PET-OMat-S (machine-learned potential) predicts that a sheet of HfTaSe4 (-1% uniaxial strain in its plane, at right angles to a shortest lattice vector) has a strain energy Es of 0.818 meV/atom and a uniaxial stress (tension positive) of -0.715 N/m.
MACE-MPA-0 (machine-learned potential) gives orthorhombic Cu4Pt in Immm, orthorhombic (+1.6% isotropic strain within the (001) plane) a strain energy Es of 4.555 meV/atom and a direction-averaged in-plane stress σip (positive for tension) of 3.504 GPa.